First-principles data

formula; space group; functional; electron mean free path λ at 300 K (r2SCAN, with any SOC correction) [nm]; phonon-limited electrical resistivity at 300 K (r2SCAN, including any spin-orbit correction) [uOhm cm]
Y2Rh2Ge; No. 15; phonons alone in r2SCAN, at 300 K; 2.2; 95.01